Computed values

MgZnO2:Sb (space group Pmc2₁) with Sb substituting 12.5% of Zn, [Sb_Zn] = 2.6×10²¹ cm⁻³ (chemically ordered alloy, neutral supercell dopants, host r2SCAN lattice constants, m site symmetry, SOC neglected) was studied in LAK on r²SCAN geometries (remark: not checked against measurements; the host is distorted throughout the cell; another form is close in energy, and other methods may prefer it), where its computed mean energy of the minority-spin Sb s level in the gap (above the valence band edge) equals 1.36 eV, its computed bottom of the minority-spin Sb s level in the gap (above the valence band edge) equals 1.06 eV, its computed top of the minority-spin Sb s level in the gap (above the valence band edge) equals 1.47 eV, its filling of the minority-spin Sb s level in the gap equals 100 % and its share on Sb of the minority-spin Sb s level in the gap equals 29 %.